tetragonal CaHgF4 (P4/mmm) by SOGGA → ΔE_mix vs. Fm-3m CaF2 and Fm-3m HgF2 1.364 meV per atom